Q: What does PBEsol on HSE06 geometries give for the S-Ti pair (SO–TiHf) in baddeleyite-type HfO2 (charge +1, spin 1/2, on the O site with 3 Hf at a mean 2.08 Å, about C1 symmetry, nucleus: Hf with 6 O at 2.03 to 2.21 Å and 1 S at 2.87 Å, 2.87 Å from the atom with the most spin) (remark: this charge is never the stable one)?
A: The net spin within the atom's Voronoi cell is 0.037 electrons.

Q: What does LAK on r2SCAN geometries give for an O atom (bonded to 3 Ga; 2.10 Å from the defect) at interstitial H (charge -1; as a hydroxyl; nearest metals Ga at 2.4 Å, Ga at 2.5 Å, Ga at 2.8 Å, Ga at 3.0 Å and Ga at 3.0 Å) in amorphous Ga2O3 (remark: such values missed their lab check; a learned potential made the glass; metals trap two of the electrons; includes a lasting rearrangement of the glass)?
A: The ¹⁷O C_Q is 4.98 MHz.